[PBEsol] La2RhSn4 (Amm2), (010) surface, 11.5 Å film: E_vac − EF = 3.7 eV